When the gas-phase ligand exchange Ta(CH3O)5 + AlCl3 → Ta(CH3O)4Cl + Al(CH3O)Cl2 is calculated with ωB97X-D3(BJ), the length of the newly formed Ta–Cl bond in the first product is 2.39 Å, the Mayer bond index for the Ta-Cl bond formed in the first product is 0.93, the Hirshfeld charge q(Ta) in the first product is 0.82 e, the newly formed Al–O bond distance in product 2 is 1.67 Å, the second-product Mayer bond order for the newly created Al–O bond is 1.25 and the Hirshfeld charge of the aluminum atom in the second product is 0.60 e.
When the product complex of the gas-phase ligand exchange TaHCl4 + AlH3 → TaH2Cl3 + AlH2Cl (singlet) is calculated with ωB97X-D3(BJ), the r_Ta–Cl (bond cleaved in the reaction) is 4.22 Å, the Mayer bond order of the reaction's scissile Ta–Cl bond is 0.00, the r_Al–H (bond cleaved in the reaction) is 1.72 Å, the Mayer bond order of the reaction's scissile Al–H bond is 0.40, the Ta–H separation for the bond created by the reaction is 1.87 Å and the Ta–H Mayer BO (bond made in the reaction) is 0.53.